[HSE06] Al0.509Ga0.491As in #216, random alloy: calculated band gap = 2.06 eV
[HSE06] potassium hexachlorocadmate in #167, (10-11) facet, Cl termination above half a layer of K and K, from the bulk band edges: electron affinity = 1.27 eV
[r²SCAN with HSE06 band edges] β-SrCN2 in R-3m, Li on Sr's site, in the growth that favours it most (remark: further charges may be stable): formation energy with Fermi level in mid gap = 2.02 eV
[r²SCAN+rVV10] wurtzite magnesium telluride, (10-10) facet, MgTe termination above MgTe: outer atoms move out from slab middle (Mg) = -0.64 Å, outer atoms move out from slab middle (Te) = 0.21 Å
[r²SCAN with HSE06 band edges] IrSbAs in #14, Te substitutional on As, defect formation energy minimized over growth conditions: formation energy with Fermi level at valence band top (charge +1) = 0.09 eV
[r²SCAN+rVV10 with HSE06 band edges] Cd3BeTe4 in I-42m, Cd on Te's site: transition level above valence band (+2/+1) = 0.88 eV, transition level below conduction band (+2/+1) = 1.19 eV, transition level above valence band (+1/0) = 0.93 eV, transition level below conduction band (+1/0) = 1.14 eV, transition level above valence band (0/-1) = 1.53 eV, transition level below conduction band (0/-1) = 0.54 eV
[r²SCAN+rVV10] MgCdTe2 in #122, (110) facet, MgCdTe2 termination above MgCdTe2: outer atoms move out from slab middle (Te) = 0.22 Å, outer atoms move out from slab middle (Cd) = -0.58 Å, outer atoms move out from slab middle (Mg) = -0.54 Å
[r²SCAN+U] BaMn2O(PO4)2 in #5: energy above hull = 30 meV/atom, density = 4.03 g/cm³
[r2SCAN] HfFeSi2 in Immm, (001) surface, ending in Hf over 2 Si: work function = 4.16 eV
[r²SCAN with HSE06 band edges] Y3CuGeSe7 in #173, Mg substitutional on Y, defect formation energy minimized over growth conditions (remark: further charges may be stable): formation energy with Fermi level at valence band top (charge 0) = 1.41 eV, formation energy with Fermi level at valence band top (charge -1) = 1.85 eV
[r²SCAN+rVV10] CuSeF in C2/m: nearest neighbours (Cu–F) = 2.05 Å, nearest neighbours (Se–Se) = 2.34 Å
[r2SCAN] clinoenstatite (magnesium metasilicate), (100) facet, half a layer of Mg termination above O, from the bulk band edges: electron affinity = 0.23 eV